Simulation summary

rev-vdW-DF2//r2SCAN+rVV10 predicts that the reaction [C6H6N]* + Ru(tmm)(CO)3 → [C6H6N]Ru(tmm)(CO)2* + CO (Ru(tmm)(CO)3 = tricarbonyl(trimethylenemethane)ruthenium) at a full inhibitor layer of aniline (bound by aniline → C6H6N* + H*; 1.7 per nm²), less one molecule per cell, on adsorbate-free amorphous HfO₂ (1.19 nm² periodic slab model) (remark: not checked against measurements; one patch of a glass that a learned potential made; the reference layer relaxed to a lower form) has a reaction energy (from the separated reactants to the adsorbed products) of 0.13 eV and a reaction energy (from the separated reactants to the separated products) of 0.30 eV. rev-vdW-DF2//r2SCAN+rVV10 predicts that the reaction CoCp(CO)2 → Co(C5H5)(CO)* + CO (CoCp(CO)2 = dicarbonyl(cyclopentadienyl)cobalt) at a full inhibitor layer of acetic acid (bound by AcOH + OH* → C2H3O2* + H2O; 3.4 per nm²) on OH-terminated amorphous SiO₂ (4.1 OH nm⁻²) (1.45 nm² periodic slab model) (remark: not checked against measurements; one patch of a glass that a learned potential made; the slab has a lower form) has a reaction energy (from the separated reactants to the adsorbed products) of 1.87 eV and a reaction energy (from the separated reactants to the separated products) of 2.02 eV. r2SCAN+rVV10 predicts that the reaction Ru(tmm)(CO)3 → Ru(tmm)(CO)2* + CO* (Ru(tmm)(CO)3 = tricarbonyl(trimethylenemethane)ruthenium) at a full inhibitor layer of 1,2-ethanedithiol (bound by ethanedithiol → C2H5S2* + ½ H2; 3.2 per nm²), less one molecule per cell, on bare Ru(0001) slab (1.57 nm² periodic slab model) (remark: not checked against measurements; other bonds change too) has a reaction energy (from the separated reactants to the adsorbed products) of -2.51 eV. r2SCAN+rVV10 gives the reaction [C7H6O]* + Ru(tmm)(CO)3 → [C7H6O]Ru(tmm)(CO)2* + CO (Ru(tmm)(CO)3 = tricarbonyl(trimethylenemethane)ruthenium) at a full inhibitor layer of benzaldehyde (bound by benzaldehyde → benzaldehyde*; 2.2 per nm²) on bare TiN(100) slab (1.78 nm² periodic slab model) (remark: not checked against measurements; its electronic state is in doubt; other bonds change too) a reaction energy (from the separated reactants to the adsorbed products) of 0.66 eV. optB88-vdW//r2SCAN+rVV10 predicts that the reaction MoO2Cl2 → MoOCl2* + O* at a full inhibitor layer of aniline (bound by aniline → C6H6N* + ½ H2; 2.7 per nm²) on bare W(110) (1.48 nm² cell) (remark: not checked against measurements; other bonds change too) has a reaction energy (from the separated reactants to the adsorbed products) of -2.66 eV.